Sc3Rh4Ga8 in Fm-3m, No. 225 | r2SCAN meta-GGA | volume 15.7 Å³/atom
La3RuSn in Pm, No. 6 | r2SCAN meta-GGA | net magnetic moment 0.09 μB/atom
Ag3SbCl2F6 in C2/m | r2SCAN meta-GGA | quadrupole coupling size (Cl) 15.2 MHz | highest NQR line (Cl) 8.77 MHz
C9H9FN2O in P-1 | r2SCAN+rVV10 | electrons per atom (filled shells, C 2p) 2.7 | band centre from the valence band top (filled shells, C 2p) -5.01 eV | electrons per atom (filled shells, H 1s) 0.7 | band centre from the valence band top (filled shells, H 1s) -5.87 eV | electrons per atom (filled shells, O 2p) 4.7 | band centre from the valence band top (filled shells, O 2p) -3.45 eV